Sr₅Si₂Bi in #140, V_{Si} (q = 0) center, 32-atom cell; DFT (PBEsol) (remark: doubtful: it relaxed to a cell whose proportions differ from the given one's by over 8%); density of states within about 0.4 eV of the Fermi level: 0.476 states/eV per atom
niobium nitride (NbN) in #189; r2SCAN+SOC; density of states within about 0.4 eV of the Fermi level: 0.141 states/eV per atom
Ta₈Nb in #139; hybrid DFT (HSE06); density of states within about 0.4 eV of the Fermi level: 1.113 states/eV per atom
Ba₂WO₃F₄ in #9, P_{O} center (site 2 of 3), 1 in 12; hybrid DFT (HSE06); theoretical widest gap near the Fermi level: 1.593 eV; theoretical gap between filled and empty levels: 1.593 eV; net spin moment of the cell: 1 μB; largest spin moment on one atom: 0.479 μB